HSE06 hybrid DFT run on HfSSe, point defect V_{Se}^0 in a sheet, supercell of 36 atoms finished: conduction band minimum below the vacuum level = 4.71 eV
rev-vdW-DF2 run on (110)-oriented Sc2AlN3 surface in I4/mmm, no. 139, 4.4 Å thick finished: conduction band minimum below the vacuum level = 2.69 eV
PBE+D3(BJ) run on (110)-oriented 3C-SiC surface, hydrogen-terminated film, 6.2 Å thick finished: conduction band minimum below the vacuum level = 2.70 eV
DFT-LDA run on (11-20)-oriented CuPt-ordered Ga2AsSb surface, 8.3 Å thick finished: conduction band minimum below the vacuum level = 4.24 eV
DFT (PBEsol) run on (010)-oriented AgTlTe surface in Pnma, no. 62, 9.9 Å thick finished: conduction band minimum below the vacuum level = 3.59 eV
PBE0@PBE run on RbSO2F in P21/m, (001) surface, 13.6 Å film finished: conduction band minimum below the vacuum level = 1.27 eV
PBE+U run on brookite (TiO2), (010)-oriented surface, 13.8 Å thick finished: conduction band minimum below the vacuum level = 4.87 eV [measured: TiO2 (phase not stated): electron affinity 3.9 eV]
PBEsol+D3(BJ) run on Sn3S5Se in R3, sheet, 2 layers (remark: doubtful) finished: conduction band minimum below the vacuum level = 5.33 eV